A (110)-oriented surface of LaAg5F8 [I-4m2] was studied in r²SCAN, where its surface energy σ equals 0.4 J/m^2.
A (010)-oriented surface of Zn2InPN4 [Pmn21] was studied in r²SCAN, where its surface energy σ equals 1.2 J/m^2.
Within r2SCAN+rVV10, a (10-2)-oriented surface of LiGeSbTe3 [P1] is found to have a surface energy σ of 0.3 J/m^2.
Within r2SCAN+rVV10, a (011)-oriented surface of AlTi2O5 [Cmcm] is found to have a surface energy σ of 1.2 J/m^2.
Within r²SCAN, a (021)-oriented surface of Zr3GaC [Cmcm] is found to have a surface energy σ of 2.1 J/m^2.
The (001) surface of Ni3IrSi4 [Pm] (no spin) was studied in r²SCAN, where its surface energy σ equals 2.0 J/m^2.
Within r2SCAN+rVV10, a (01-13)-oriented surface of In2Te3 [P-3m1] (remark: perhaps lowered by a distortion) is found to have a surface energy σ of 0.3 J/m^2.
The (0001) surface of Hf2Mn3Ir [R-3m] was studied in r²SCAN, where its surface energy σ equals 2.3 J/m^2.
Within r²SCAN, the (310) surface of Ba5Ag2Au2 [Cmce] is found to have a surface energy σ of 0.5 J/m^2.
The (110) surface of PbMg11Zn24O36 [Fmm2] was studied in r²SCAN (remark: may be polar), where its surface energy σ equals 2.0 J/m^2.
A (20-3)-oriented surface of Ta6Mo [C2/m] was studied in r2SCAN+rVV10, where its surface energy σ equals 3.0 J/m^2.
Within r²SCAN, a (11-1)-oriented surface of La6Ga11TaO28 [C2] is found to have a surface energy σ of 1.1 J/m^2.
A (011)-oriented surface of BaLuCuS3 [Cmcm] was studied in r²SCAN, where its surface energy σ equals 0.6 J/m^2.
A (10-11)-oriented surface of HgHf4N3 [P63/mmc] was studied in r²SCAN, where its surface energy σ equals 2.0 J/m^2.
The (151) surface of ScGe2 [Cmcm] was studied in r²SCAN, where its surface energy σ equals 1.1 J/m^2.
Within PBEsol, the (211) surface of L12 Pd3Sn [Pm-3m] is found to have a surface energy σ of 1.6 J/m^2.
Within r²SCAN, the (11-22) surface of Sc3Hf2Sb3 [P63/mcm] is found to have a surface energy σ of 1.3 J/m^2.
Within r2SCAN+rVV10, a (111)-oriented surface of WMo7F48 [Im-3m] is found to have a surface energy σ of 0.0 J/m^2.
Within r²SCAN, a (012)-oriented surface of Na2TeO3 [P21/c] is found to have a surface energy σ of 0.3 J/m^2.
The (011) surface of Sr3Ge2O7 [P-1] was studied in r2SCAN+rVV10, where its surface energy σ equals 0.6 J/m^2.
Within r²SCAN, a (211)-oriented surface of Zn2V2O7 [Fd-3m] (remark: perhaps lowered by a distortion) is found to have a surface energy σ of 0.5 J/m^2.
A (10-12)-oriented surface of ZrBe2 [P6/mmm] was studied in r2SCAN+rVV10, where its surface energy σ equals 2.4 J/m^2.
A (101)-oriented surface of GaAl2N3 [Cm] was studied in r²SCAN, where its surface energy σ equals 2.2 J/m^2.
Within r2SCAN+rVV10, the (001) surface of Gd7Ir2Te2 [Imm2] is found to have a surface energy σ of 1.0 J/m^2.